DFT results

compound; symmetry; functional; remark; activation barrier Ea for dissociating gaseous NH₃ on the surface, calculated with the RPBE functional [eV]; dissociation barrier of adsorbed NH₃ (RPBE) [eV]; RPBE transition-state energy for NH₃ dissociation [eV]
Ba₂Nb₅O₉ (001) surface; P4/mmm; RPBE; on the BaO side of (001), N next to Ba, H to Ba and O; 0.19; 0.68; 0.19